Calculated properties

LiAgGa2S4 in I-42m by PBEsol → elastic constant C33 82.05 GPa, elastic constant C44 26.06 GPa, highest zone-centre vibration of the computed cell 405.6 cm⁻¹, Poisson's ratio (Hill average) 0.329, longitudinal speed of sound in a polycrystal 4.780 km/s, transverse speed of sound in a polycrystal 2.412 km/s
B6 Mo1 V2 in No. 191 by PBEsol → elastic constant C33 484.7 GPa, elastic constant C44 208.9 GPa, Poisson's ratio (Hill average) 0.212, longitudinal speed of sound in a polycrystal 9.978 km/s, transverse speed of sound in a polycrystal 6.034 km/s, elastic Debye temperature 992.7 K
Ag2 F6 Te1 in No. 148 by rVV10 → elastic constant C33 21.72 GPa, elastic constant C44 7.11 GPa, Poisson's ratio (Hill average) 0.385
C3 Hf1 Nb1 W1 in No. 156 by HSE06 → elastic constant C33 332.7 GPa, elastic constant C44 71.62 GPa, Poisson's ratio (Hill average) 0.354, longitudinal speed of sound in a polycrystal 5.708 km/s, transverse speed of sound in a polycrystal 2.716 km/s, elastic Debye temperature 377.1 K
Cd1 K2 O4 Ti1 in No. 82 by PBEsol → elastic constant C33 38.22 GPa, elastic constant C44 23.42 GPa, Poisson's ratio (Hill average) 0.370, longitudinal speed of sound in a polycrystal 4.089 km/s, transverse speed of sound in a polycrystal 1.859 km/s, elastic Debye temperature 241.2 K
Ba1 Li2 Ni3 in No. 191 by HSE06 → elastic constant C33 106.6 GPa, elastic constant C44 17.47 GPa, Poisson's ratio (Hill average) 0.310, longitudinal speed of sound in a polycrystal 3.916 km/s, transverse speed of sound in a polycrystal 2.053 km/s, elastic Debye temperature 272.8 K
Ca2CuO2Br in R-3m by PBEsol → elastic constant C33 111.4 GPa, elastic constant C44 19.98 GPa, Poisson's ratio (Hill average) 0.326, longitudinal speed of sound in a polycrystal 5.040 km/s, transverse speed of sound in a polycrystal 2.563 km/s, elastic Debye temperature 322.4 K
C2 N4 V1 Zr5 in No. 187 by PBEsol → elastic constant C33 549.0 GPa, elastic constant C44 100.3 GPa, Poisson's ratio (Hill average) 0.269, longitudinal speed of sound in a polycrystal 7.885 km/s, transverse speed of sound in a polycrystal 4.433 km/s, elastic Debye temperature 650.0 K
Ni3 Ti4 W1 in No. 123 by PBEsol → elastic constant C33 227.8 GPa, elastic constant C44 59.91 GPa, Poisson's ratio (Hill average) 0.363, longitudinal speed of sound in a polycrystal 5.464 km/s, transverse speed of sound in a polycrystal 2.530 km/s, elastic Debye temperature 354.2 K
Mg4IrRhGe2 in P-6m2 by PBEsol → elastic constant C33 137.9 GPa, elastic constant C44 59.23 GPa, Poisson's ratio (Hill average) 0.263, longitudinal speed of sound in a polycrystal 5.273 km/s, transverse speed of sound in a polycrystal 2.991 km/s, elastic Debye temperature 384.1 K
Al1 B4 Ta1 in No. 191 by HSE12s → elastic constant C33 463.9 GPa, elastic constant C44 106.1 GPa, Poisson's ratio (Hill average) 0.190, longitudinal speed of sound in a polycrystal 7.921 km/s, transverse speed of sound in a polycrystal 4.900 km/s, elastic Debye temperature 781.4 K
Cu1 Pt5 in No. 189 by PBEsol → elastic constant C33 374.3 GPa, elastic constant C44 44.63 GPa, Drude plasma energy (mean over directions) 5.091 eV, Drude plasma energy (in the basal plane) 5.416 eV, Drude plasma energy (along c) 4.368 eV, resistivity times mean free path, ρλ (mean over directions) 6.378 10⁻¹⁶ Ω m²
Li1 O1 Tl1 in No. 166 by rev-vdW-DF2 → elastic constant C33 45.84 GPa, elastic constant C44 12.87 GPa, Poisson's ratio (Hill average) 0.265
HfTi4VN6 in P4/mmm by PBEsol → elastic constant C33 632.4 GPa, elastic constant C44 151.8 GPa, Poisson's ratio (Hill average) 0.234, longitudinal speed of sound in a polycrystal 8.661 km/s, transverse speed of sound in a polycrystal 5.106 km/s, elastic Debye temperature 793.0 K
Al1 In1 Se4 Sr1 in No. 125 by PBEsol → elastic constant C33 85.81 GPa, elastic constant C44 14.28 GPa, highest zone-centre vibration of the computed cell 374.1 cm⁻¹, Poisson's ratio (Hill average) 0.265, longitudinal speed of sound in a polycrystal 3.429 km/s, transverse speed of sound in a polycrystal 1.938 km/s
Sc3IrGa5 in P-62m by PBEsol → elastic constant C33 193.1 GPa, elastic constant C44 86.57 GPa, Poisson's ratio (Hill average) 0.242, longitudinal speed of sound in a polycrystal 5.275 km/s, transverse speed of sound in a polycrystal 3.076 km/s, elastic Debye temperature 394.8 K
Ga2 Ir2 Sc1 in No. 139 by HSE06 → elastic constant C33 241.0 GPa, elastic constant C44 21.20 GPa, Poisson's ratio (Hill average) 0.380, longitudinal speed of sound in a polycrystal 4.366 km/s, transverse speed of sound in a polycrystal 1.922 km/s, elastic Debye temperature 251.6 K
Cs2 H6 Sn1 in No. 164 by LDA → elastic constant C33 28.03 GPa, elastic constant C44 14.59 GPa, Poisson's ratio (Hill average) 0.252, longitudinal speed of sound in a polycrystal 2.990 km/s, transverse speed of sound in a polycrystal 1.722 km/s, elastic Debye temperature 225.6 K
La3 Zn2 in No. 139 by r2SCAN → elastic constant C33 37.74 GPa, elastic constant C44 24.95 GPa, Drude plasma energy (mean over directions) 3.262 eV, Drude plasma energy (in the basal plane) 3.800 eV, Drude plasma energy (along c) 1.743 eV, resistivity times mean free path, ρλ (mean over directions) 21.04 10⁻¹⁶ Ω m²
Al1 As1 Ga2 P2 in No. 164 by HSE06 → elastic constant C33 163.3 GPa, elastic constant C44 49.18 GPa, Poisson's ratio (Hill average) 0.293, longitudinal speed of sound in a polycrystal 5.743 km/s, transverse speed of sound in a polycrystal 3.108 km/s, elastic Debye temperature 400.0 K
In1 Ni1 Zr2 in No. 123 by PBEsol → elastic constant C33 162.9 GPa, elastic constant C44 41.84 GPa, Poisson's ratio (Hill average) 0.361, longitudinal speed of sound in a polycrystal 4.597 km/s, transverse speed of sound in a polycrystal 2.146 km/s, elastic Debye temperature 272.2 K
Se1 Te5 Zr3 in No. 156 by rVV10 → elastic constant C33 43.24 GPa, elastic constant C44 14.02 GPa, Poisson's ratio (Hill average) 0.240
Mo1 Pd4 in No. 87 by PBEsol → elastic constant C33 321.8 GPa, elastic constant C44 129.4 GPa, Poisson's ratio (Hill average) 0.321, longitudinal speed of sound in a polycrystal 5.491 km/s, transverse speed of sound in a polycrystal 2.817 km/s, elastic Debye temperature 385.2 K
BaHfV2O8 in P-3m1 by LDA → elastic constant C33 114.2 GPa, elastic constant C44 25.15 GPa, Poisson's ratio (Hill average) 0.339, longitudinal speed of sound in a polycrystal 4.971 km/s, transverse speed of sound in a polycrystal 2.453 km/s, elastic Debye temperature 326.2 K
Hf3Ru2Cu in P4/mmm by PBEsol → elastic constant C33 264.0 GPa, elastic constant C44 79.21 GPa, Poisson's ratio (Hill average) 0.306, longitudinal speed of sound in a polycrystal 4.651 km/s, transverse speed of sound in a polycrystal 2.460 km/s, elastic Debye temperature 321.6 K
Ge2 Ir1 Mg4 Pd1 in No. 187 by PBEsol → elastic constant C33 149.5 GPa, elastic constant C44 52.76 GPa, Poisson's ratio (Hill average) 0.254, longitudinal speed of sound in a polycrystal 5.174 km/s, transverse speed of sound in a polycrystal 2.972 km/s, elastic Debye temperature 379.6 K
C2 Sc3 Te2 Y1 in No. 156 by PBEsol → elastic constant C33 185.6 GPa, elastic constant C44 75.16 GPa, Poisson's ratio (Hill average) 0.254, longitudinal speed of sound in a polycrystal 5.746 km/s, transverse speed of sound in a polycrystal 3.300 km/s, elastic Debye temperature 411.9 K
Zr4AlC2Sb in P-6m2 by PBEsol → elastic constant C33 240.4 GPa, elastic constant C44 99.79 GPa, Poisson's ratio (Hill average) 0.250, longitudinal speed of sound in a polycrystal 6.167 km/s, transverse speed of sound in a polycrystal 3.559 km/s, elastic Debye temperature 455.6 K
Ba1 N1 Sn1 Sr2 in No. 123 by HSE06 → elastic constant C33 53.26 GPa, elastic constant C44 28.77 GPa, Poisson's ratio (Hill average) 0.236, longitudinal speed of sound in a polycrystal 3.857 km/s, transverse speed of sound in a polycrystal 2.268 km/s, elastic Debye temperature 239.6 K
As2 Ni1 Sr1 Ti1 in No. 119 by PBEsol → elastic constant C33 86.32 GPa, elastic constant C44 28.79 GPa, Poisson's ratio (Hill average) 0.307, longitudinal speed of sound in a polycrystal 4.433 km/s, transverse speed of sound in a polycrystal 2.341 km/s, elastic Debye temperature 289.3 K
Cu3 P2 Y1 in No. 164 by HSE06 → elastic constant C33 168.7 GPa, elastic constant C44 38.78 GPa, Poisson's ratio (Hill average) 0.347, longitudinal speed of sound in a polycrystal 5.139 km/s, transverse speed of sound in a polycrystal 2.486 km/s, elastic Debye temperature 336.6 K
Al1 As4 Ga1 In2 in No. 115 by PBEsol → elastic constant C33 90.29 GPa, elastic constant C44 42.23 GPa, Poisson's ratio (Hill average) 0.279, Vickers hardness (empirical estimate) 4.919 GPa, longitudinal speed of sound in a polycrystal 4.557 km/s, transverse speed of sound in a polycrystal 2.522 km/s